With r2SCAN, we obtain for Cu1 Rh1 Zr2 (Amm2) a real permittivity ε′ at 633 nm of -1.2 and an ε″(633 nm) of 18.
With r2SCAN, we obtain for Sr4Zn3In (Pmm2) a real permittivity ε′ at 633 nm of -5.4 and an ε″(633 nm) of 6.7.
Calculations on Ag4 Al3 (C2/m) with r2SCAN yield a real permittivity ε′ at 633 nm of -19 and an ε″(633 nm) of 20.
Calculations on Cu1 Pt2 Rh1 (Cmmm) with r2SCAN yield a real permittivity ε′ at 633 nm of -22 and an ε″(633 nm) of 21.
With r2SCAN, we obtain for Cu1 Pd5 Pt2 (Immm) a real permittivity ε′ at 633 nm of -19 and an ε″(633 nm) of 18.
With r2SCAN, we obtain for CaZnPb (P63mc) a real permittivity ε′ at 633 nm of 32 and an ε″(633 nm) of 42.
With r2SCAN, we obtain for Ge4 Ni15 Ti1 (P4/mmm) a real permittivity ε′ at 633 nm of -14 and an ε″(633 nm) of 29.
Calculations on Mg3 N1 Pt1 (Pm-3m) with r2SCAN yield a real permittivity ε′ at 633 nm of 12 and an ε″(633 nm) of 6.4.